Calculated properties

Ga₂AlP₃ (P3m1), (112̄0) surface plane, t_film = 3.9 Å by DFT-LDA (remark: doubtful: it includes the strain energy of another functional's geometry) -> surface energy σ 0.86 J m⁻²
AuAg, (112̄0) slab, roughly 7 Å in thickness, outermost Ag sites occupied by Pt by DFT (PBE) -> calculated VBM–CBM gap 0.00 eV
InAlNSb (P3m1) by DFT (PBE) -> DOS within ~0.4 eV of EF 0.226 states/eV per atom
In₃Ga₂PAs₄ (Imm2) by DFT (PBE) -> calculated VBM–CBM gap 0.00 eV
SiO2 (I-4), (110) surface, 12.5 Å film by r2SCAN meta-GGA (remark: doubtful: it includes the strain energy of another functional's geometry) -> surface energy σ 1.79 J m⁻²; vs lab value: SiO2 (phase not stated): mean surface energy 0.287 J/m² (surface free energy in vacuo)
NbWTe₄ (Pmn2₁), free-standing 2D crystal, 1-layer-thick film by DFT-LDA -> ΔHf -0.15 eV per atom
CdSnSb2 (R3m), (11-20) surface, 6.9 Å film by DFT (PBEsol) -> surface energy σ 0.42 J m⁻²
CoAs2 (P-1), neutral Co vacancy, 36-atom cell, Co-rich by DFT (PBEsol) -> formation energy 3.03 eV
monoclinic zirconia, point defect v_O⁰ (4-fold site), 24-atom host supercell, Zr-rich regime by MACE-MPA-0 (machine-learned potential) -> formation energy 0.79 eV
CsCl-type LiHg (Pm-3m), Ag substituting for Hg, 1 in 16 by optB88-vdW -> DOS within ~0.4 eV of EF 0.321 states/eV per atom
Mg₂Zn₃Te₅ (R3m), (0 1 0) surface plane, t_film = 8.7 Å by PBE+D3 -> calculated direct gap Eg,dir 2.300 eV
FePd (iron palladium) (P6₃/mmc), (101̄0) surface plane, t_film = 4.6 Å by DFT (PBEsol) -> DOS within ~0.2 eV of EF 0.656 states/eV per atom, spin polarization near the Fermi level -51.19 %, largest local magnetic moment (spin contribution) 2.979 μB
MgZn₃O₄ (P3m1), point defect Cu_Mg, 1 of 4 replaced by r2SCAN meta-GGA -> net magnetic moment of the simulation cell (spin only) 1 μB, largest local magnetic moment (spin contribution) 0.683 μB
Fe₃CoPdNi (Amm2), (0 1 0) surface plane, t_film = 7.4 Å by EAM (force field) -> surface energy σ 1.72 J m⁻²
alpha-quartz germanium dioxide (P3₂21), (0001) surface plane, t_film = 5.8 Å by HSE06 hybrid DFT -> IP 9.37 eV
MnCu₂ (P3̄m1) by DFT (PBE) -> DOS within ~0.2 eV of EF 1.109 states/eV per atom, average vF 3.214 10⁵ m/s
6H-SiC (P63mc), neutral O interstitial, 48-atom cell, C-rich by MACE-MPA-0+D3(BJ) (machine-learned potential) -> formation energy 1.88 eV
Th₂SiGe (Pmc2₁) by r2SCAN+rVV10 -> ΔHf -0.77 eV per atom
WMo₂Si₆ (C222), point defect Ga_Si (next to 4 Mo, 5 Si and 1 W), 1 of 24 replaced by DFT (PBE) -> calculated E_gap (HOMO-LUMO) 0.000 eV
Fe₂CoNi (P4/mmm), (1 1 0) surface plane, t_film = 4.1 Å by PET-OMat-S (machine-learned potential) -> surface energy σ 1.97 J m⁻²
tetragonal Fe2B (I4/mcm), (101) surface, 4.8 Å film by r2SCAN+rVV10 -> work function φ 4.37 eV; vs lab value: Fe2B (I4/mcm): work function 3.3 eV
Si3Ge3N8 (C2) by GLLB-SC (remark: doubtful) -> directional harmonic mean hole mass ⟨1/mh*⟩⁻¹ 1.520 mₑ
orthorhombic dicobalt carbide (Pnnm), ε_biaxial = +3.6%, strain plane (001) by DFT (PBE) (remark: doubtful) -> DOS within ~0.4 eV of EF 1.059 states/eV per atom
ZrNbN2 (P-6m2), neutral B interstitial, 36-atom cell by DFT (PBE) -> largest displacement of a host atom 1.491 Å
Zn2SeS (Pmn21) by PET-OMat-S+D3(BJ) (machine-learned potential) -> atomic volume 21.0 A^3/atom
Hf₄S₂Se₃Te₃ (P3m1), point defect Nb_Hf (site 3 of 4), 1 of 12 replaced by r2SCAN+D3(BJ) (remark: doubtful) -> DOS within ~0.4 eV of EF 0.202 states/eV per atom
CdMg₂ZnS₃Se (Cm) by r2SCAN+rVV10 -> average electron effective mass 0.22 mₑ
GeSi3O8 (P-4), Sb substituting for Si (site 2 of 2), 1 in 6 by r2SCAN meta-GGA -> calculated largest eigenvalue gap in the neighborhood of the Fermi level 2.773 eV, calculated E_gap (HOMO-LUMO) 0.731 eV
Ge₂SeTe (Cm), (0 1 0) surface plane, t_film = 4.0 Å by DFT (PBEsol) -> calculated direct gap Eg,dir 0.705 eV
Co₂NiCl₅Br (Cm) by vdW-DF2 -> ΔHf -0.89 eV per atom
Al₃N₂As (Imm2), (1 0 0) surface plane, t_film = 4.9 Å by PBE+D3(BJ) -> calculated direct gap Eg,dir 1.209 eV
AgCu₂Sn (Pmn2₁), (1 0 0) surface plane, t_film = 8.9 Å by DFT (PBE) -> work function φ 4.56 eV